Simulation summary

* the reaction (CH3)2NNH2* → CH3N(CH2)NH2* + H* on Ru(0001) precovered with 9.8 O per nm², 1.02 nm² cell: harmonic transition-state theory on optB88-vdW//rev-vdW-DF2 (remark: the same calculation in rev-vdW-DF2 missed its lab check on clean surfaces' barriers; any barrier to entering the layer is left out; may be too fast, as any rise to the separated fragments isn't counted) log10 of the reaction probability per collision from the gas (300 °C, if the layer doesn't block it) 0.0
* MoO₂Br₂* → MoO₂Br* + Br* on Mo(321) with 6.3 × 10¹⁴ Br atoms/cm² present beforehand, cell cross-section 1.11 nm^2: harmonic transition-state theory on r2SCAN+rVV10//rev-vdW-DF2 (remark: the same calculation in rev-vdW-DF2 missed its lab check on clean surfaces' barriers; the saddle has no imaginary mode on a rigid slab; the layer rearranges into a higher form than its reference, and a lower one may exist; may be too fast, as any rise to the separated fragments isn't counted) log10 of the reaction probability per collision from the gas (300 °C, if the layer doesn't block it) 0.0